| Compound | Symmetry | System | Functional | Result |
|---|---|---|---|---|
| CaMgPH | R-3m | -1% biaxial strain in the (11-20) plane | PBEsol | energy relative to the unstrained cell 1.213 meV/atom; mean in-plane stress, positive in tension -1.092 GPa |
| Ta8Al | I4/mmm | -1% biaxial strain in the (001) plane | EAM (force field) | energy relative to the unstrained cell 2.233 meV/atom; mean in-plane stress, positive in tension -1.966 GPa |
| Sr2TaNO3 | Cmcm, #63 | biaxial ε_∥ = -2.4%, (010) plane | r²SCAN+rVV10 | energy relative to the unstrained cell 15.46 meV/atom; mean in-plane stress, positive in tension -7.272 GPa |
| hexagonal gadolinium oxide | P-3m1, #164 | biaxial ε_∥ = -2.4%, (10-10) plane | rigid-ion Morse (force field) | energy relative to the unstrained cell -3.366 meV/atom; mean in-plane stress, positive in tension 1.186 GPa |
| bismuth selenobromide | P63mc, #186 | biaxial ε_∥ = +2.25%, (0001) plane | r²SCAN+D3(BJ)+SOC | energy relative to the unstrained cell 6.041 meV/atom; mean in-plane stress, positive in tension 1.325 GPa |
| Mg3Zn2Se5 | I-4m2, #119 | uniaxial [110] strain of +3%, laterally clamped | optB88-vdW | energy relative to the unstrained cell 4.982 meV/atom; uniaxial stress, positive in tension 2.078 GPa |
| SrAgO2 | C2/m, #12 | uniaxial strain ∥ [001]: +1.2% | PBEsol | energy relative to the unstrained cell 0.593 meV/atom; uniaxial stress, positive in tension 1.046 GPa |
| AlBN2 | P3m1, #156 | biaxial ε_∥ = +0.5%, (0001) plane | LDA | energy relative to the unstrained cell 0.729 meV/atom; mean in-plane stress, positive in tension 2.894 GPa |